First-principles data

1. Ni₂ScSi₂ (I4/mmm): PET-OMAD-S (machine-learned potential) (remark: without LO-TO splitting) highest zone-center phonon 478 cm⁻¹